DFT results

CaSi(PO4)2 (C2/m); r2SCAN + spin-orbit coupling; valence spin splitting 0.00 meV; valence spin splitting coefficient α 0.00 eV Å; conduction spin splitting 0.00 meV; conduction spin splitting coefficient α 0.00 eV Å
RbLaPtO3 (C2/m); r2SCAN + spin-orbit coupling; valence spin splitting 0.00 meV; valence spin splitting coefficient α 0.00 eV Å; conduction spin splitting 0.00 meV; conduction spin splitting coefficient α 0.00 eV Å
calcium selenide (CaSe2) (C2/c); r2SCAN + spin-orbit coupling; valence spin splitting 0.00 meV; valence spin splitting coefficient α 0.00 eV Å; conduction spin splitting 0.00 meV; conduction spin splitting coefficient α 0.00 eV Å
barium zirconium nitride (Ba4ZrN4) (P-1); r2SCAN + spin-orbit coupling; valence spin splitting 0.00 meV; valence spin splitting coefficient α 0.00 eV Å; conduction spin splitting 0.00 meV; conduction spin splitting coefficient α 0.00 eV Å
silver zinc fluoride (AgZnF3) (P4/mbm); r2SCAN + spin-orbit coupling; valence spin splitting 0.00 meV; valence spin splitting coefficient α 0.00 eV Å; conduction spin splitting 0.00 meV; conduction spin splitting coefficient α 0.00 eV Å
BaY2GeN4 (Cmcm); r2SCAN + spin-orbit coupling; valence spin splitting 0.00 meV; valence spin splitting coefficient α 0.00 eV Å; conduction spin splitting 0.00 meV; conduction spin splitting coefficient α 0.00 eV Å
barite-type PbCrO4; r2SCAN + spin-orbit coupling; valence spin splitting 0.00 meV; valence spin splitting coefficient α 0.00 eV Å; conduction spin splitting 0.00 meV; conduction spin splitting coefficient α 0.00 eV Å
C8H16N2S4 (P21/c); r2SCAN + spin-orbit coupling; valence spin splitting 0.00 meV; valence spin splitting coefficient α 0.00 eV Å; conduction spin splitting 0.00 meV; conduction spin splitting coefficient α 0.00 eV Å
C21H15BiO6 (R3); r2SCAN + spin-orbit coupling; valence spin splitting 0.00 meV; conduction spin splitting 98 meV
Ca2SiSe4 (P21/m); r2SCAN + spin-orbit coupling; valence spin splitting 0.00 meV; valence spin splitting coefficient α 0.00 eV Å; conduction spin splitting 0.00 meV; conduction spin splitting coefficient α 0.00 eV Å
KLuGe2O6 (C2/c); r2SCAN + spin-orbit coupling; valence spin splitting 0.00 meV; valence spin splitting coefficient α 0.00 eV Å; conduction spin splitting 0.00 meV; conduction spin splitting coefficient α 0.00 eV Å
RbTaOI4 (C2); r2SCAN + spin-orbit coupling; valence spin splitting 42 meV; valence spin splitting coefficient α 0.48 eV Å; conduction spin splitting 27 meV; conduction spin splitting coefficient α 0.17 eV Å
C7H12INO (P-1); r2SCAN + spin-orbit coupling; valence spin splitting 0.00 meV; valence spin splitting coefficient α 0.00 eV Å; conduction spin splitting 0.00 meV; conduction spin splitting coefficient α 0.00 eV Å
Tl2ZrI5Cl (I4mm); r2SCAN + spin-orbit coupling; valence spin splitting 0.00 meV; valence spin splitting coefficient α 0.09 eV Å; conduction spin splitting 0.00 meV
sodium thallium mercury bromide (Na3Tl3HgBr8) (R-3m); r2SCAN + spin-orbit coupling; valence spin splitting 0.00 meV; valence spin splitting coefficient α 0.00 eV Å; conduction spin splitting 0.00 meV; conduction spin splitting coefficient α 0.00 eV Å
cesium copper scandium telluride (CsCu2Sc3Te6) (C2/m); r2SCAN + spin-orbit coupling; valence spin splitting 0.00 meV; valence spin splitting coefficient α 0.00 eV Å; conduction spin splitting 0.00 meV; conduction spin splitting coefficient α 0.00 eV Å